Simulation summary

| Compound | Symmetry | Case | Functional | Remark | Result |
|---|---|---|---|---|---|
| gas-phase dissociative ionization e⁻ + Cu(nacnac)(PF3) → Cu(PF3)⁺ + nacnac + 2 e⁻ | - | nacnac: N,N'-dimethyl-2,4-pentanediiminato | r²SCAN-D4//ωB97X-D3(BJ) | not checked against measurements | thermodynamic energy threshold E_thr at 0 K 11.36 eV |
| scission of a ring bond in cyclo[CCCHCH2CHCCHCH]*, yielding CCHCH2CHCCHCHC*, on Pt(111) | - | - | harmonic transition-state theory on r²SCAN+rVV10//rev-vdW-DF2 | the same calculation in rev-vdW-DF2 missed its lab check on barriers | log10 of the forward rate coefficient in s⁻¹ at 200 °C 2.8; log10 of the forward rate coefficient in s⁻¹ at 300 °C 4.7; log10 of the forward rate coefficient in s⁻¹ at 400 °C 6.0; log10 kb(300 °C) in s⁻¹, backward reaction -2.9 |
| monoclinic HfO2 | P21/c | In on Hf's site next to Nb on Hf's site, net spin 1 μB at charge -1 and 2 μB at charge -2, in a metastable form at charge -1 | DD-r²SCAN | the pair isn't bound at some charges; the host also self-traps holes; such values missed their lab check | spectral width of the emission at T = 0 K (h⁺ capture, initial q = -2) 0.56 eV |
| initially clean Ge(100)-p(2×2) (asymmetric dimers) with 4.7 F/nm² added | - | recoil ejection of GeF from the surface, kick along the outward normal to the group GeF as a whole, which has 3 Ge-Ge bonds to the surface and whose Ge lies 1.64 Å below the highest atom, 1.28 nm² cell at 0 K, one trajectory after a recoil of 6.046 eV | r²SCAN molecular dynamics | - | net restoring force F acting on the recoiling GeF at 15.45 fs 2.71 eV/Å; net restoring force F acting on the recoiling GeF at 32.18 fs 3.28 eV/Å; net restoring force F acting on the recoiling GeF at 51.3 fs 1.65 eV/Å; net restoring force F acting on the recoiling GeF at 74.18 fs 0.90 eV/Å; net restoring force F acting on the recoiling GeF at 100.33 fs 0.92 eV/Å; net restoring force F acting on the recoiling GeF at 129.75 fs 0.82 eV/Å |